initially bare Al(111), then modified (added H: 7.3 per nm²), recoil ejection of AlH from the surface, kick along the outward normal to the group AlH as a whole, which has 2 Al-Al and 3 Al-H bonds to the surface and whose Al lies 1.58 Å below the highest atom, 0.83 nm² cell at 0 K; r²SCAN; mean length of its Al-Al bonds to the surface before the kick 3.02 Å; mean length of its Al–H bonds with the surface prior to the kick 1.66 Å; pre-kick Al-H bond length in the group 1.58 Å; net Bader (AIM) charge on the group in the pre-recoil state 1.48 e; net Bader charge of the kicked aluminum atom prior to recoil 2.17 e; avg. Bader charge (bonded Al neighbors, pre-kick) 0.62 e